{"formula": "h-BN", "sg": "P63/mmc", "case": "B on N's site next to N on B's site, at the measured lattice, charge +1, spin 1/2, about Cs symmetry, nucleus: B with 3 N at 1.37 to 1.45 Å, 1.45 Å from the atom with the most spin", "xc": "PBEsol on HSE06 geometries", "a_iso(¹¹B) [MHz]": -6.38, "b(¹¹B) (A∥ = a + 2b) [MHz]": -1.32, "¹¹B nuclear quadrupole coupling eQV_zz/h [MHz]": 3.40, "integrated spin magnetization in the atom's Voronoi volume [electrons]": 0.016}